When monoclinic SnCeO4 (C2/c) is calculated with PBEsol, the E_form is -2.6 eV per atom.

When monoclinic AlGa5P6 (Pm) (biaxial ε_∥ = +3%, (001) plane) is calculated with RPBE, the directional harmonic mean hole mass ⟨1/m_h*⟩⁻¹ is 0.245 m₀.